Calculated properties

At the r2SCAN level, orthorhombic Ga2In3Sr in Immm shows a N_4d(EF) of Sr in states/(eV·Sr atom) of 0.32, a N_5s(EF) of In in states/(eV·In atom) of 0.090, a N_5p(EF) of In in states/(eV·In atom) of 0.26, a N_4s(EF) of Ga in states/(eV·Ga atom) of 0.084 and a N_4p(EF) of Ga in states/(eV·Ga atom) of 0.23.
According to r2SCAN, tetragonal Cu2F11Sr in I4/mcm has a Cu NQCC (absolute value) of 57.8 MHz and a max. NQR freq. (Cu) of 28.9 MHz.
According to r²SCAN+rVV10, La6GeAs2Te3 in C2/m has an electric field gradient Vzz at Ge of 1.04 ×10²¹ V/m², a η of the EFG at Ge of 0.47, a Ge NQCC (absolute value) of 4.92 MHz, a max. NQR freq. (Ge) of 0.805 MHz, an electric field gradient Vzz at As of 1.07 ×10²¹ V/m² and a η of the EFG at As of 0.39.
According to HSE06, rhombohedral BiInTe2 in R-3m has a theoretical band gap of 0.00 eV.
At the r2SCAN level, orthorhombic Ir2LaMg5 in Immm shows a mean net atomic charge of La from Bader analysis of 1.47 e, a mean net atomic charge of Mg from Bader analysis of 1.32 e and a mean net atomic charge of Ir from Bader analysis of -4.04 e.
At the r2SCAN level, Au4Zn2Sn3 in C2/m shows a reflectance (λ = 450 nm) of 74 %, a reflectance (λ = 550 nm) of 74 %, a reflectance (λ = 633 nm) of 76 % and a reflectance (λ = 650 nm) of 76 %.
At the r²SCAN+rVV10 level, monoclinic C8H10O8 in P21/c shows a H–O nearest-neighbor distance of 0.98 angstrom, a C–H nearest-neighbor distance of 1.08 angstrom, a C–O nearest-neighbor distance of 1.25 angstrom and a nearest-neighbour C–C distance of 1.39 angstrom.
According to r2SCAN, tetragonal CoCuSi2Zr in I-4m2 has a volume per atom of 13.8 Å^3/atom.